At the r2SCAN+rVV10 level, tetragonal zinc tin phosphide (110) with an orthorhombic antimony selenide (100) overlayer shows a W_sep of 0.533 J/m^2, a shortest nearest-neighbor distance across the interface of 2.29 Å and an interface dipole potential of -0.370 eV.

According to r2SCAN+rVV10, cubic gallium arsenide (110) with a tetragonal dysprosium oxytelluride (103) overlayer has a W_sep of 0.641 J/m^2, a shortest nearest-neighbor distance across the interface of 2.02 Å and an interface dipole potential of -0.671 eV.

According to r2SCAN+rVV10, Cmmm Nb5B6(010) on P-3m1 La2O3(0001) (remark: this method failed a lab check: work of separation) has a W_sep of 2.26 J/m^2.

According to r2SCAN+rVV10, hexagonal molybdenum ditelluride (0001) with a rhombohedral RbHoSe2(0001) overlayer has a W_sep of 0.266 J/m^2, a shortest nearest-neighbor distance across the interface of 3.63 Å and an interface dipole potential of -2.63 eV.

According to r2SCAN+rVV10, Pm-3m RbCaF3(100) on Pm-3m SrTiO3(100) has a W_sep of 1.13 J/m^2, a shortest nearest-neighbor distance across the interface of 2.02 Å and an interface dipole potential of -1.72 eV.

At the r2SCAN+rVV10 level, hexagonal BaAgSb(11-20) with a body-centered cubic niobium(111) overlayer, lattice match 3 (remark: this method failed a lab check: work of separation) shows a W_sep of 2.11 J/m^2.

According to r2SCAN+rVV10, rhombohedral KSmS2(0001) with a face-centered cubic gold(110) overlayer, lattice match 3 (remark: this method failed a lab check: work of separation) has a W_sep of 0.448 J/m^2.

According to r2SCAN+rVV10, trigonal tantalum hemicarbide (01-11) with a hexagonal hafnium(10-11) overlayer has a W_sep of 4.90 J/m^2, a shortest nearest-neighbor distance across the interface of 2.29 Å and a work function difference (Hf minus Ta2C) of -0.390 eV.

At the r2SCAN+rVV10 level, hexagonal ruthenium(10-10) with a trigonal Co2AlSi2(0001) overlayer, lattice match 3 shows a W_sep of 4.46 J/m^2, a shortest nearest-neighbor distance across the interface of 2.20 Å and a work function difference (Co2AlSi2 minus Ru) of 0.247 eV.

According to r2SCAN+rVV10, 3C-Ag(111) with a tetragonal indium bismuthide (001) overlayer has a W_sep of 0.970 J/m^2, a shortest nearest-neighbor distance across the interface of 2.89 Å and a work function difference (InBi minus Ag) of -0.0884 eV.

At the r2SCAN+rVV10 level, orthorhombic phosphorus pentoxide (100) with a tetragonal molybdenum disilicide (101) overlayer, lattice match 2 (remark: this method failed a lab check: work of separation) shows a W_sep of 0.149 J/m^2.

At the r2SCAN+rVV10 level, Pm-3m ScRh3(100) on P63/mmc NiSb(10-10) shows a W_sep of 2.82 J/m^2, a shortest nearest-neighbor distance across the interface of 2.40 Å and a work function difference (ScRh3 minus NiSb) of 0.183 eV.

According to r2SCAN+rVV10, cubic barium zirconate (100) with a body-centered cubic vanadium(100) overlayer (remark: this method failed a lab check: work of separation) has a W_sep of 2.95 J/m^2.

At the r2SCAN+rVV10 level, P-4m2 CdZnTe2(112) [zincblende (110)] on P42/mnm MgF2(100), fit 3 shows a W_sep of 0.370 J/m^2, a shortest nearest-neighbor distance across the interface of 2.25 Å and an interface dipole potential of -0.371 eV.

At the r2SCAN+rVV10 level, C2/c MgGeO3(11-1) on Pmn21 Ag3PS4(010) shows a W_sep of 0.656 J/m^2, a shortest nearest-neighbor distance across the interface of 2.22 Å and an interface dipole potential of 1.57 eV.

At the r2SCAN+rVV10 level, trigonal calcium metaantimonate (10-12) with a 3C-Ag(100) overlayer (remark: this method failed a lab check: work of separation) shows a W_sep of 0.968 J/m^2.

According to r2SCAN+rVV10, Fm-3m Rh2P(111) on Pnma PdSi(111) has a W_sep of 2.92 J/m^2, a shortest nearest-neighbor distance across the interface of 2.24 Å and a work function difference (Rh2P minus PdSi) of -0.179 eV.

According to r2SCAN+rVV10, zircon-type tantalum borate (110) with an orthorhombic scandium digermanide (010) overlayer (remark: this method failed a lab check: work of separation) has a W_sep of 1.45 J/m^2.

At the r2SCAN+rVV10 level, cubic indium phosphide (110) with a cation-ordered rock-salt lithium orthoniobate (110) overlayer shows a W_sep of 0.554 J/m^2, a shortest nearest-neighbor distance across the interface of 2.23 Å and an interface dipole potential of -1.01 eV.

At the r2SCAN+rVV10 level, cubic gallium phosphide (110) with a tetragonal nickel fluoride (100) overlayer shows a W_sep of 0.923 J/m^2, a shortest nearest-neighbor distance across the interface of 1.91 Å and an interface dipole potential of 0.401 eV.

According to r2SCAN+rVV10, trigonal aluminum phosphate (10-10) with a corundum-type chromia(01-12) overlayer, lattice match 2 has a W_sep of 1.12 J/m^2, a shortest nearest-neighbor distance across the interface of 1.82 Å and an interface dipole potential of -1.71 eV.

At the r2SCAN+rVV10 level, rhombohedral copper gallium oxide (01-12) with a cubic vanadium nitride (100) overlayer (remark: this method failed a lab check: work of separation) shows a W_sep of 1.98 J/m^2.

At the r2SCAN+rVV10 level, orthorhombic InGaN2(110) [wurtzite (10-10)] with an α-Co2Si(100) overlayer (remark: this method failed a lab check: work of separation) shows a W_sep of 2.86 J/m^2.

At the r2SCAN+rVV10 level, α-NaFeO2-type potassium bismuth sulfide (10-11) with a PbFCl-type lanthanum fluorosulfide (101) overlayer shows a W_sep of 0.434 J/m^2, a shortest nearest-neighbor distance across the interface of 2.76 Å and an interface dipole potential of 1.86 eV.

According to r2SCAN+rVV10, titanium dioxide (100) (P42/mnm) with a fcc copper(100) overlayer, lattice match 3 (remark: this method failed a lab check: work of separation) has a W_sep of 0.972 J/m^2.

According to r2SCAN+rVV10, rhombohedral AgScO2(0001) with a cubic iridium(111) overlayer, lattice match 3 (remark: this method failed a lab check: work of separation) has a W_sep of 2.16 J/m^2.

At the r2SCAN+rVV10 level, α-B6O(10-11) with a pyrite-type palladium diantimonide (111) overlayer, lattice match 2 (remark: this method failed a lab check: work of separation) shows a W_sep of 2.48 J/m^2.

At the r2SCAN+rVV10 level, RuAl(110) on ZrO2(001) (tetragonal zirconia structure) (remark: this method failed a lab check: a work of adhesion's change between two substrates) shows a W_sep of 1.58 J/m^2, a min(W_sep, 2γ_metal) of 1.58 J/m^2 and a Young's contact angle of 115 degrees.

At the r2SCAN+rVV10 level, cubic cadmium sulfide (110) with a hexagonal titanium(10-11) overlayer (remark: this method failed a lab check: work of separation) shows a W_sep of 2.69 J/m^2.

At the r2SCAN+rVV10 level, triclinic magnesium pyrovanadate (001) with a cubic titanium nitride (100) overlayer (remark: this method failed a lab check: work of separation) shows a W_sep of 1.51 J/m^2.

According to r2SCAN+rVV10, P42/mnm FeF2(001) on P212121 BeO2H2(001) has a W_sep of 1.14 J/m^2, a shortest nearest-neighbor distance across the interface of 1.63 Å and an interface dipole potential of -0.900 eV.

According to r2SCAN+rVV10, bixbyite gadolinium oxide (110) with a tetragonal niobium arsenide (103) overlayer (remark: this method failed a lab check: work of separation) has a W_sep of 1.23 J/m^2.